First-principles data

r²SCAN run on LaRuSi (P4/nmm) finished: 400–700 nm absorption cross section per volume of a sphere in water in the small-particle limit = 14 μm²/μm³, 700–1350 nm absorption cross section per volume of a sphere in water in the small-particle limit = 6.7 μm²/μm³
r²SCAN run on LaScRuGe2 (I-4m2) finished: elastic stiffness C11 = 145 GPa, elastic stiffness C12 = 101 GPa, elastic stiffness C13 = 70.1 GPa, elastic stiffness C33 = 181 GPa, elastic stiffness C44 = 64.6 GPa, elastic stiffness C66 = 54.0 GPa